Computed values

With DFT (r2SCAN), we obtain for Hf3TiAs4 (P3m1) a permittivity at 633 nm (ε1) of -2.1 and a permittivity at 633 nm (ε2) of 17.
With DFT (r2SCAN), we obtain for PaN (Fm-3m) (remark: metallic, and in good metals electrons carry most of the heat) a bulk over shear modulus of 2.32, a longitudinal sound speed of 5.23 km/s, a transverse sound speed of 2.74 km/s, a mean sound speed of 3.06 km/s, a Debye temperature of 369 K and a minimum lattice thermal conductivity of 0.97 W/(m K).
Calculations on BeCdSe2 (P-4m2) with DFT (r2SCAN) yield a distance to the next valence band of 0.00 eV.
Calculations on Y2RhAu (Amm2) with DFT (r2SCAN) yield a bulk modulus of 96 GPa.
Calculations on UY3Li4Se8 (R-3m) with DFT (r2SCAN) yield a field gradient Vzz (Y) of 0.71 ×10²¹ V/m² and a field gradient's asymmetry (Y) of 0.45.
With r2SCAN+rVV10, we obtain for NaFrCl2 (P4/nmm) a calculated band gap of 5.2 eV.
Calculations on the 193Ir nuclear gamma resonance (NGR) spectrum of IrSc2YO8 (Cmmm) with DFT (r2SCAN) yield an isomer shift against Ir metal (Ir) of 1.40 mm/s.
With DFT (r2SCAN), we obtain for IrV6Sb (Pm-3) an electrons per atom (filled shells, Sb 5p) of 3.6 and a band centre from the Fermi level (filled shells, Sb 5p) of -4.83 eV.